With r2SCAN+rVV10, we obtain for La2CdTe4 [I-42d] a net magnetization of 0.00 Bohr magnetons per atom.
With r2SCAN+rVV10, we obtain for Cs2TlIO6 [Fm-3m] a net magnetization of 0.00 Bohr magnetons per atom.
With DFT (PBE), we obtain for Na2ZnAs [Cmcm] a net magnetization of 0.00 Bohr magnetons per atom.
As measured, TlCrS2 (phase not stated) has a saturation moment per atom of 0.497 μB (powder, 3 K). Calculations on TlCrS2 [R-3m] with DFT (PBE) yield a net magnetization of 0.75 Bohr magnetons per atom.
With DFT (PBE), we obtain for BaIn2As2 [R-3m] a net magnetization of 0.00 Bohr magnetons per atom.
With DFT (r2SCAN), we obtain for Fe3Ir4Al [P4/mmm] a net magnetization of 0.61 Bohr magnetons per atom.
Calculations on Li6MgHfO6 [R3] with DFT (r2SCAN) yield a net magnetization of 0.00 Bohr magnetons per atom.
Calculations on AgPN2 [I-4m2] with r2SCAN+rVV10 yield a net magnetization of 0.00 Bohr magnetons per atom.
With r2SCAN+rVV10, we obtain for Cd2Si2SbAs3 [C2] a net magnetization of 0.00 Bohr magnetons per atom.
Calculations on Li3Ni4MnO8 [P-1] with DFT (r2SCAN) (remark: the magnetic order is undecided) yield a net magnetization of 0.00 Bohr magnetons per atom.
With DFT (r2SCAN), we obtain for InNb(PO4)2 [C2/m] a net magnetization of 0.00 Bohr magnetons per atom.
Calculations on perovskite-type LuRh3B with DFT (r2SCAN) yield a net magnetization of 0.09 Bohr magnetons per atom.
Calculations on ordered Cs0.5Rb0.5SnI3 [Imm2] with HSEsol yield a net magnetization of 0.00 Bohr magnetons per atom.
With vdW-DF-cx, we obtain for Ba2SrI6 [P-3] a net magnetization of 0.00 Bohr magnetons per atom.
With DFT (r2SCAN), we obtain for LiEuOs4P4 [P4/mmm] a net magnetization of 0.71 Bohr magnetons per atom.
With DFT (r2SCAN), we obtain for Li2PdPb [Fm-3m] a net magnetization of 0.00 Bohr magnetons per atom.